Calculations on monoclinic Y2ZrScSn4 (space group Cm, no. 8) with r2SCAN yield an average distance between Sc and its 9 nearest neighbours of 3.245 angstrom and an average distance between Zr and its 9 nearest neighbours of 3.235 angstrom.